Within r2SCAN meta-GGA, MoMnPt₁₄ (space group P4/mmm, #123) is found to have an occupation n_4d per Mo atom of 5.0, a barycentre of the filled part of the Mo 4d band referenced to the Fermi energy of -3.56 eV, an occupation n_3d per Mn atom of 5.5, a barycentre of the filled part of the Mn 3d band referenced to the Fermi energy of -2.89 eV, an occupation n_5d per Pt atom of 8.9 and a barycentre of the filled part of the Pt 5d band referenced to the Fermi energy of -3.51 eV.

CaAuZn11 (space group C2/m) was studied in r2SCAN meta-GGA, where its occupation n_5d per Au atom equals 9.8, its barycentre of the filled part of the Au 5d band referenced to the Fermi energy equals -5.49 eV, its occupation n_3d per Zn atom equals 10 and its barycentre of the filled part of the Zn 3d band referenced to the Fermi energy equals -7.72 eV.

La₃Ni₂Pd₂Ge₄ (space group Immm, #71) was studied in r2SCAN meta-GGA, where its occupation n_5d per La atom equals 2.0, its barycentre of the filled part of the La 5d band referenced to the Fermi energy equals -2.51 eV, its occupation n_4f per La atom equals 0.2, its barycentre of the filled part of the La 4f band referenced to the Fermi energy equals -1.79 eV, its occupation n_3d per Ni atom equals 8.9 and its barycentre of the filled part of the Ni 3d band referenced to the Fermi energy equals -1.93 eV.

Ca₂HfSnN₄ (space group P2/m, #10) was studied in r2SCAN meta-GGA, where its occupation n_5d per Hf atom equals 1.9, its VBM-referenced center of mass of the occupied Hf 5d partial DOS equals -2.85 eV, its occupation n_5s per Sn atom equals 1.0, its VBM-referenced center of mass of the occupied Sn 5s partial DOS equals -8.00 eV, its occupation n_5p per Sn atom equals 1.2 and its VBM-referenced center of mass of the occupied Sn 5p partial DOS equals -3.63 eV.

SrAg₆Al₄ (space group P6̄m2, #187) was studied in r2SCAN meta-GGA, where its occupation n_4d per Ag atom equals 9.8, its barycentre of the filled part of the Ag 4d band referenced to the Fermi energy equals -5.47 eV, its occupation n_3p per Al atom equals 2.6 and its barycentre of the filled part of the Al 3p band referenced to the Fermi energy equals -3.09 eV.

HfSi₂O₆ (space group C2/c, #15) was studied in r2SCAN meta-GGA, where its occupation n_5d per Hf atom equals 1.7, its VBM-referenced center of mass of the occupied Hf 5d partial DOS equals -3.24 eV, its occupation n_3p per Si atom equals 0.9, its VBM-referenced center of mass of the occupied Si 3p partial DOS equals -4.23 eV, its occupation n_2p per O atom equals 5.1 and its VBM-referenced center of mass of the occupied O 2p partial DOS equals -2.43 eV.

Ho₃InS₆ (space group Pnnm, #58) was studied in r2SCAN meta-GGA, where its occupation n_5d per Ho atom equals 1.8, its occupation n_5s per In atom equals 0.9, its VBM-referenced center of mass of the occupied In 5s partial DOS equals -6.34 eV, its occupation n_5p per In atom equals 1.6, its occupation n_3p per S atom equals 4.7 and its VBM-referenced center of mass of the occupied S 3p partial DOS equals -2.37 eV.

Ir₂InSi (space group P2/m, #10) was studied in r2SCAN meta-GGA, where its occupation n_3p per Si atom equals 2.7 and its barycentre of the filled part of the Si 3p band referenced to the Fermi energy equals -5.87 eV.

Within r2SCAN meta-GGA, CuTaS₃ (space group Pnma, #62) is found to have an occupation n_3d per Cu atom of 9.6, a VBM-referenced center of mass of the occupied Cu 3d partial DOS of -2.45 eV, an occupation n_5d per Ta atom of 3.7, an occupation n_3p per S atom of 4.6 and a VBM-referenced center of mass of the occupied S 3p partial DOS of -3.31 eV.

Within r2SCAN meta-GGA, PmN (space group Fm-3m) is found to have an occupation n_5d per Pm atom of 1.5, a VBM-referenced center of mass of the occupied Pm 5d partial DOS of -1.78 eV, an occupation n_2p per N atom of 4.1 and a VBM-referenced center of mass of the occupied N 2p partial DOS of -1.57 eV.

Within r2SCAN meta-GGA, stolzite (lead tungstate) is found to have an occupation n_6s per Pb atom of 1.9, a VBM-referenced center of mass of the occupied Pb 6s partial DOS of -5.09 eV, an occupation n_6p per Pb atom of 0.8, a VBM-referenced center of mass of the occupied Pb 6p partial DOS of -3.77 eV, an occupation n_5d per W atom of 3.2 and a VBM-referenced center of mass of the occupied W 5d partial DOS of -4.18 eV.

Within r2SCAN meta-GGA, NaCaTaO4 (space group Cmcm) is found to have an occupation n_5d per Ta atom of 2.5, a VBM-referenced center of mass of the occupied Ta 5d partial DOS of -2.66 eV, an occupation n_2p per O atom of 5.0 and a VBM-referenced center of mass of the occupied O 2p partial DOS of -1.60 eV.